DFT results

BEEF-vdW on rescaled rev-vdW-DF2 geometries predicts that atomic oxygen occupying a subsurface interstice of the stepped Ru(101̄5) facet (oxygen overlayer of 4.9 atoms/nm² (5 per cell), most loosely bound atom at its most stable interstitial site within a depth of 2.15 Å, others left adsorbed) (remark: the same calculation in rev-vdW-DF2 missed its lab check on pure metals) has an energy difference ΔE with respect to O at the surface adsorption site of 1.98 eV.